formula; symmetry; system; functional; remark; diffusion activation energy at constant vacancy concentration [eV]
titanium monosilicide (TiSi); Pnma; zirconium diffusion by exchange with a vacancy, on Ti's site, paired with a vacancy of Ti, axes b < c < a; optB86b-vdW on r²SCAN geometries; the same calculation in r2SCAN missed its lab check; 3.36
Ni2Al3; P-3m1; Fe migration by the vacancy mechanism, on Al's site, paired with a vacancy of Al; RPBE on r²SCAN geometries; the same calculation in r2SCAN missed its lab check; 0.80
AlIr; Pm-3m; rhenium diffusion by exchange with a vacancy, on Al's site, paired with a vacancy of Al; RPBE on r²SCAN geometries; "the same calculation in r2SCAN missed its lab check; an upper bound"; 2.41
ruthenium monosilicide (RuSi); Pm-3m; gold diffusion by exchange with a vacancy, on Si's site, paired with a vacancy of Si; PBEsol on r²SCAN geometries; "the same calculation in r2SCAN missed its lab check; may not be converged with the cell's size"; 2.44
niobium trialuminide (NbAl3); I4/mmm; cadmium diffusion by exchange with a vacancy, on Al's site, paired with a vacancy of Al; r²SCAN; this method missed its lab check; 1.10
AlSc; Pm-3m; cadmium diffusion by exchange with a vacancy, on Al's site, paired with a vacancy of Al; RPBE on r²SCAN geometries; "the same calculation in r2SCAN missed its lab check; the whole cell distorts, so it may depend on the cell's size; an upper bound"; 2.43
zirconium diboride (ZrB2); P6/mmm; iridium diffusion by exchange with a vacancy, on Zr's site, paired with a vacancy of Zr; r²SCAN; "this method missed its lab check; may not be converged with the cell's size"; 4.08
titanium disilicide (TiSi2); Fddd; iridium diffusion by exchange with a vacancy, on Ti's site, paired with a vacancy of Ti, axes a < b < c; r²SCAN; "this method missed its lab check; an upper bound"; 3.56
AlTa2C; P6_3/mmc; yttrium diffusion by exchange with a vacancy, starting from Y on Al's site and a vacancy of Al, whose lowest pair has Y moved to Ta's site; RPBE on r²SCAN geometries; "the same calculation in r2SCAN missed its lab check; an upper bound"; 0.75
rhodium aluminide (RhAl); Pm-3m; cobalt diffusion by exchange with a vacancy, on Al's site, paired with a vacancy of Al; r²SCAN; this method missed its lab check; 2.58
HfN; Fm-3m; Ca migration by the vacancy mechanism, on Hf's site, paired with a vacancy of Hf; PBEsol on r²SCAN geometries; the same calculation in r2SCAN missed its lab check; 4.89
vanadium nitride (VN); P-6m2; iridium diffusion by exchange with a vacancy, on N's site, paired with a vacancy of N; optB86b-vdW on r²SCAN geometries; "the same calculation in r2SCAN missed its lab check; may not be converged with the cell's size; an upper bound"; 2.23